Computed values

F diffusion along the coincidence interface of Ir(111) with Ti-terminated TiN(111), matched at 16:13 surface cells, rotated by 13.9°, TiN strained by 0.8% and 0.8% / RPBE (remark: the same calculation in r2SCAN missed its lab check; an idealized interface) / E(substitutional F) − E(most stable F state there) 0.00 eV / energy of F in the interstitial position above its ground-state configuration there 0.04 eV